Computed values

When MoOCl* on Si-terminated Mo3Si(110) is calculated with detailed balance with unit sticking on rev-vdW-DF2 (remark: this method missed its lab check on binding energies), the log10 k_des (s⁻¹) at 200 °C is -36.2, the log10 k_des (s⁻¹) at 300 °C is -26.7 and the log10 k_des (s⁻¹) at 400 °C is -20.1.
We ran detailed balance with unit sticking on rev-vdW-DF2 on NH3 adsorbed on Al-terminated θ-CuAl2(001) (remark: this method missed its lab check on binding energies) and found that its log10 k_des (s⁻¹) at 200 °C is 6.7, its log10 k_des (s⁻¹) at 300 °C is 8.2 and its log10 k_des (s⁻¹) at 400 °C is 9.2.
When Mo(acac)3/Mo(110) (acac: acetylacetonate) is calculated with detailed balance with unit sticking on optB88-vdW//rev-vdW-DF2 (remark: the same calculation in rev-vdW-DF2 missed its lab check on binding energies), the log10 k_des (s⁻¹) at 200 °C is -46.7, the log10 k_des (s⁻¹) at 300 °C is -34.3 and the log10 k_des (s⁻¹) at 400 °C is -25.7.
We ran detailed balance with unit sticking on rev-vdW-DF2 on PH3* on Al-terminated RuAl(100) (remark: this method missed its lab check on binding energies) and found that its log10 k_des (s⁻¹) at 200 °C is 9.2, its log10 k_des (s⁻¹) at 300 °C is 10.5 and its log10 k_des (s⁻¹) at 400 °C is 11.4.
We ran detailed balance with unit sticking on r2SCAN+rVV10//rev-vdW-DF2 on Al(N(CH3)2)2(EtCp) adsorbed on Al/Ni-terminated NiAl(110) (remark: the same calculation in rev-vdW-DF2 missed its lab check on binding energies) and found that its log10 k_des (s⁻¹) at 200 °C is -7.3, its log10 k_des (s⁻¹) at 300 °C is -2.4 and its log10 k_des (s⁻¹) at 400 °C is 1.1.
When C2H2* on Hf/N-terminated HfN(100) is calculated with detailed balance with unit sticking on r2SCAN+rVV10//rev-vdW-DF2 (remark: the same calculation in rev-vdW-DF2 missed its lab check on binding energies; the program warned about an electronic state), the log10 k_des (s⁻¹) at 200 °C is -7.3, the log10 k_des (s⁻¹) at 300 °C is -3.2 and the log10 k_des (s⁻¹) at 400 °C is -0.3.
When CH3NCCH2 adsorbed on RhSi(011) (MnP type, b < a < c setting) with Si termination is calculated with detailed balance with unit sticking on optB88-vdW//rev-vdW-DF2 (remark: the same calculation in rev-vdW-DF2 missed its lab check on binding energies), the log10 k_des (s⁻¹) at 200 °C is -3.5, the log10 k_des (s⁻¹) at 300 °C is 0.4 and the log10 k_des (s⁻¹) at 400 °C is 3.1.
When OCHNCO adsorbed on Cu(111) is calculated with detailed balance with unit sticking on r2SCAN+rVV10//rev-vdW-DF2 (remark: the same calculation in rev-vdW-DF2 missed its lab check on binding energies), the log10 k_des (s⁻¹) at 200 °C is 4.7, the log10 k_des (s⁻¹) at 300 °C is 7.0 and the log10 k_des (s⁻¹) at 400 °C is 8.6.
When C2H6* on Si/Ti-terminated Ti5Si3(0001) is calculated with detailed balance with unit sticking on optB88-vdW//rev-vdW-DF2 (remark: the same calculation in rev-vdW-DF2 missed its lab check on binding energies; the program warned about an electronic state), the log10 k_des (s⁻¹) at 200 °C is 11.2, the log10 k_des (s⁻¹) at 300 °C is 11.8 and the log10 k_des (s⁻¹) at 400 °C is 12.2.
We ran detailed balance with unit sticking on RPBE//rev-vdW-DF2 on SiH4 adsorbed on Co(0001) (remark: the same calculation in rev-vdW-DF2 missed its lab check on binding energies; some starts fell apart, so it may be short-lived) and found that its log10 k_des (s⁻¹) at 200 °C is 3.6, its log10 k_des (s⁻¹) at 300 °C is 5.5 and its log10 k_des (s⁻¹) at 400 °C is 6.8.
When SiF3N(CH3)2 adsorbed on Si-terminated NiSi2(111) is calculated with detailed balance with unit sticking on r2SCAN+rVV10//rev-vdW-DF2 (remark: the same calculation in rev-vdW-DF2 missed its lab check on binding energies), the log10 k_des (s⁻¹) at 200 °C is 11.8, the log10 k_des (s⁻¹) at 300 °C is 12.6 and the log10 k_des (s⁻¹) at 400 °C is 13.1.
We ran detailed balance with unit sticking on RPBE//rev-vdW-DF2 on Al(CH3)2F adsorbed on Al-terminated Al3Ti(110) (remark: the same calculation in rev-vdW-DF2 missed its lab check on binding energies; some starts fell apart, so it may be short-lived) and found that its log10 k_des (s⁻¹) at 200 °C is 12.1, its log10 k_des (s⁻¹) at 300 °C is 13.0 and its log10 k_des (s⁻¹) at 400 °C is 13.6.